r²SCAN+rVV10 predicts that amorphous Si$_{0.22}$B$_{0.56}$O$_{0.08}$H$_{0.14}$ (ρ = 1.694 g/cm³) (remark: a learned potential made the glass) has a c$_{v}$ (harmonic, 500 K) of 1.37 J/(g K) and a c$_{v}$ (harmonic, 600 K) of 1.47 J/(g K).

r²SCAN predicts that amorphous Ni$_{0.53}$Ir$_{0.29}$Si$_{0.05}$N$_{0.13}$ (remark: a learned potential made the glass) has a c$_{v}$ (harmonic, 100 K) of 0.151 J/(g K), a c$_{v}$ (harmonic, 150 K) of 0.195 J/(g K), a c$_{v}$ (harmonic, 200 K) of 0.220 J/(g K), a c$_{v}$ (harmonic, 250 K) of 0.236 J/(g K), a c$_{v}$ (harmonic, 300 K) of 0.246 J/(g K) and a c$_{v}$ (harmonic, 400 K) of 0.258 J/(g K).

r²SCAN predicts that amorphous Co$_{0.72}$Ta$_{0.11}$Fe$_{0.1}$B$_{0.07}$ (remark: a learned potential made the glass) has a c$_{v}$ (harmonic, 100 K) of 0.194 J/(g K), a c$_{v}$ (harmonic, 150 K) of 0.261 J/(g K), a c$_{v}$ (harmonic, 200 K) of 0.296 J/(g K), a c$_{v}$ (harmonic, 250 K) of 0.316 J/(g K), a c$_{v}$ (harmonic, 300 K) of 0.329 J/(g K) and a c$_{v}$ (harmonic, 400 K) of 0.343 J/(g K).

r²SCAN+rVV10 predicts that amorphous Sb$_{0.53}$Te$_{0.28}$S$_{0.19}$ (remark: a learned potential made the glass) has a c$_{v}$ (harmonic, 100 K) of 0.182 J/(g K), a c$_{v}$ (harmonic, 150 K) of 0.206 J/(g K), a c$_{v}$ (harmonic, 200 K) of 0.217 J/(g K), a c$_{v}$ (harmonic, 250 K) of 0.223 J/(g K), a c$_{v}$ (harmonic, 300 K) of 0.226 J/(g K) and a c$_{v}$ (harmonic, 400 K) of 0.230 J/(g K).

r²SCAN+rVV10 gives amorphous Hf46Zr34Mg12Sr8 oxynitride with 6% N (remark: a learned potential made the glass) a c$_{v}$ (harmonic, 100 K) of 0.142 J/(g K), a c$_{v}$ (harmonic, 150 K) of 0.216 J/(g K), a c$_{v}$ (harmonic, 200 K) of 0.274 J/(g K), a c$_{v}$ (harmonic, 250 K) of 0.316 J/(g K), a c$_{v}$ (harmonic, 300 K) of 0.347 J/(g K) and a c$_{v}$ (harmonic, 400 K) of 0.386 J/(g K).

r²SCAN+rVV10 predicts that amorphous Zr$_{0.93}$La$_{0.07}$O$_{1.96}$ (remark: a learned potential made the glass) has a c$_{v}$ (harmonic, 100 K) of 0.173 J/(g K), a c$_{v}$ (harmonic, 150 K) of 0.274 J/(g K), a c$_{v}$ (harmonic, 200 K) of 0.352 J/(g K), a c$_{v}$ (harmonic, 250 K) of 0.409 J/(g K), a c$_{v}$ (harmonic, 300 K) of 0.449 J/(g K) and a c$_{v}$ (harmonic, 400 K) of 0.499 J/(g K).

r²SCAN+rVV10 gives amorphous Hf$_{0.92}$Ge$_{0.08}$O$_{x}$ (remark: a learned potential made the glass) a c$_{v}$ (harmonic, 100 K) of 0.118 J/(g K), a c$_{v}$ (harmonic, 150 K) of 0.175 J/(g K), a c$_{v}$ (harmonic, 200 K) of 0.220 J/(g K), a c$_{v}$ (harmonic, 250 K) of 0.254 J/(g K), a c$_{v}$ (harmonic, 300 K) of 0.279 J/(g K) and a c$_{v}$ (harmonic, 400 K) of 0.311 J/(g K).

r²SCAN predicts that amorphous Fe82.6B13.3Si3.1Cu1 (remark: a learned potential made the glass) has a c$_{v}$ (harmonic, 100 K) of 0.232 J/(g K), a c$_{v}$ (harmonic, 150 K) of 0.331 J/(g K), a c$_{v}$ (harmonic, 200 K) of 0.388 J/(g K), a c$_{v}$ (harmonic, 250 K) of 0.423 J/(g K), a c$_{v}$ (harmonic, 300 K) of 0.445 J/(g K) and a c$_{v}$ (harmonic, 400 K) of 0.470 J/(g K).